{"compound": "Zr₂AlSb₃", "space_group": "P-4m2", "method": "PBEsol", "mean density of states in a window of roughly ±0.2 eV centred on EF [states/eV per atom]": 0.368, "isotropic shear modulus μ (Hill approximation) [GPa]": 69.60, "VRH-averaged elastic modulus E [GPa]": 169.8, "stiffness matrix element C11 [GPa]": 176.8, "stiffness matrix element C12 [GPa]": 68.84, "stiffness matrix element C13 [GPa]": 56.96}
{"compound": "Pd3Zn", "space_group": "I4/mmm", "method": "rSCAN", "mean density of states in a window of roughly ±0.2 eV centred on EF [states/eV per atom]": 0.730, "average band velocity magnitude at EF [10⁵ m/s]": 2.892}
{"compound": "MoNi", "space_group": "Pmma", "method": "revTPSS", "mean density of states in a window of roughly ±0.2 eV centred on EF [states/eV per atom]": 0.888}
{"compound": "WPt5Al4", "space_group": "P4/mmm", "method": "HSE06", "mean density of states in a window of roughly ±0.2 eV centred on EF [states/eV per atom]": 0.356}